Simulation summary

Task: estimate the r2SCAN meta-GGA result for Ba3Ag2Sn4 (C2/m, #12).
Answer: mean interband ε2 from 800 to 2500 nm 15

Task: estimate the r2SCAN meta-GGA result for Hf2AuB2 (Cmmm, #65).
Answer: mean interband ε2 from 800 to 2500 nm 19

Q: What does r2SCAN meta-GGA give for TaNbW4Mo2 (P-4m2, #115)?
A: The mean interband ε2 from 800 to 2500 nm is 35.

Task: estimate the r2SCAN meta-GGA result for Hf3Ni7P4 (C2/m, #12).
Answer: mean interband ε2 from 800 to 2500 nm 31

Q: What does r2SCAN meta-GGA give for Y6SnAs2S3 (C2/m, #12)?
A: The mean interband ε2 from 800 to 2500 nm is 6.4.

Task: estimate the r2SCAN meta-GGA result for Sc5As4S (I4/m).
Answer: mean interband ε2 from 800 to 2500 nm 4.0

Task: estimate the r2SCAN+rVV10 result for Ba2PtAuAs2 (P-6m2, #187).
Answer: mean interband ε2 from 800 to 2500 nm 13

Task: estimate the r2SCAN+rVV10 result for Ba2Pt (R-3m, #166).
Answer: mean interband ε2 from 800 to 2500 nm 18

Task: estimate the r2SCAN+rVV10 result for BaYAu2Sb2 (P-3m1, #164).
Answer: mean interband ε2 from 800 to 2500 nm 8.6

Q: What does r2SCAN meta-GGA give for SrRuRhGe2 (I-4m2)?
A: The mean interband ε2 from 800 to 2500 nm is 15.

Q: What does r2SCAN meta-GGA give for MgVRu2 (P4/mmm, #123)?
A: The mean interband ε2 from 800 to 2500 nm is 27.

Q: What does r2SCAN meta-GGA give for Pd3Cu2Ga (Cmmm, #65)?
A: The mean interband ε2 from 800 to 2500 nm is 25.

Q: What does r2SCAN meta-GGA give for LaCoAl2 (Cmcm)?
A: The mean interband ε2 from 800 to 2500 nm is 35.

Q: What does r2SCAN meta-GGA give for La2PtCu3Ge4 (P-4m2, #115)?
A: The mean interband ε2 from 800 to 2500 nm is 32.

Q: What does r2SCAN meta-GGA give for ZrNi2Si2 (I4/mmm, #139)?
A: The mean interband ε2 from 800 to 2500 nm is 18.

Q: What does r2SCAN meta-GGA give for Nb3Ru4Ga (R-3m, #166)?
A: The mean interband ε2 from 800 to 2500 nm is 37.